Computed values

Task: estimate the WC+SOC result for Ru<sub>2</sub>NbTi (Fm-3m) (remark: doubtful).
Answer: density of states within about 0.2 eV of the Fermi energy 0.959 states/eV per atom

Task: estimate the PBEsol result for Sc<sub>2</sub>Te (I4/mmm) (ε<sub>biax</sub> = +1.5% in the (001) plane).
Answer: density of states within about 0.2 eV of the Fermi energy 1.000 states/eV per atom, energy difference ΔE with respect to the unstrained lattice 3.986 meV/atom and mean biaxial stress (tension positive) 1.828 GPa

Q: What does r2SCAN+rVV10 give for 1T-MnSe<sub>2</sub> (ε<sub>biax</sub> = +1.5% in the (0001) plane)?
A: The density of states within about 0.2 eV of the Fermi energy is 0.268 states/eV per atom, the average Fermi velocity is 4.733 10⁵ m/s, the spin polarization near the Fermi level is 77.83 %, the max. atomic spin moment m<sub>s</sub> is 3.492 μ_B, the energy difference ΔE with respect to the unstrained lattice is 3.035 meV/atom and the mean biaxial stress (tension positive) is 1.515 GPa.
In experiments on unstrained MnSe2 (cubic, Pa-3), the ordered moment is 5 μB (for Mn, 4.2 K).

Q: What does HISS give for ZnAgPd<sub>2</sub> (Fm-3m) (at a pressure of 16 GPa)?
A: The density of states within about 0.2 eV of the Fermi energy is 0.112 states/eV per atom.

Q: What does PBEsol give for GaInAsSb (P2<sub>1</sub>/m)?
A: The density of states within about 0.2 eV of the Fermi energy is 0.408 states/eV per atom.

Q: What does HSE06 give for TiNiGe (P-62m)?
A: The density of states within about 0.2 eV of the Fermi energy is 0.353 states/eV per atom.

Task: estimate the MS1 result for ScHf<sub>2</sub>N (P6<sub>3</sub>/mmc).
Answer: density of states within about 0.2 eV of the Fermi energy 0.791 states/eV per atom

Q: What does HSE06 give for TaScC<sub>2</sub> (R-3m) (in the YTaC<sub>2</sub> lattice)?
A: The density of states within about 0.2 eV of the Fermi energy is 0.104 states/eV per atom.

Task: estimate the optB88-vdW result for PtPdRh<sub>8</sub> (P4/m).
Answer: density of states within about 0.2 eV of the Fermi energy 1.551 states/eV per atom

Task: estimate the LDA result for Al<sub>4</sub>Ru<sub>5</sub>Ti (P4/mmm).
Answer: density of states within about 0.2 eV of the Fermi energy 0.770 states/eV per atom

Q: What does HSE06 give for Y2NiZnSi2 (Pmm2) (at 10 GPa)?
A: The density of states within about 0.2 eV of the Fermi energy is 0.380 states/eV per atom.

Q: What does r2SCAN give for Pt<sub>2</sub>PdPbO<sub>6</sub> (Cmmm)?
A: The density of states within about 0.2 eV of the Fermi energy is 0.300 states/eV per atom.

Task: estimate the PBEsol result for Ga<sub>2</sub>CuPdCa (I-4m2).
Answer: density of states within about 0.2 eV of the Fermi energy 0.482 states/eV per atom, polycrystalline shear modulus in the Voigt-Reuss-Hill approximation 15.36 GPa, E<sub>Hill</sub> 43.11 GPa, C<sub>11</sub> 104.5 GPa, C<sub>12</sub> 44.12 GPa and C<sub>13</sub> 85.32 GPa

Q: What does r2SCAN give for InTi<sub>4</sub>C<sub>2</sub>As (P-6m2)?
A: The density of states within about 0.2 eV of the Fermi energy is 0.490 states/eV per atom.

Q: What does PBEsol give for GaAuZr<sub>2</sub> (I4/mmm)?
A: The density of states within about 0.2 eV of the Fermi energy is 0.893 states/eV per atom, the average Fermi velocity is 4.288 10⁵ m/s, the polycrystalline shear modulus in the Voigt-Reuss-Hill approximation is 33.18 GPa, the E<sub>Hill</sub> is 91.77 GPa, the C<sub>11</sub> is 160.3 GPa and the C<sub>12</sub> is 100.5 GPa.

Task: estimate the LDA result for GaMnV (I4mm) (uniaxial strain ∥ [001]: +0.75%).
Answer: density of states within about 0.2 eV of the Fermi energy 1.025 states/eV per atom, average Fermi velocity 2.131 10⁵ m/s, energy difference ΔE with respect to the unstrained lattice 0.351 meV/atom and applied uniaxial stress (σ > 0 for tension) 1.520 GPa